Calculated properties

## GaB3Sb2As2 in Cm, monoclinic
LC-ωPBE results
theoretical VBM–CBM gap: 5.09 eV

## In2B2PSb3 in P3m1, trigonal
HSE06 results
lowest optical-branch frequency at the BZ center (negative for an imaginary mode): 31.41 1/cm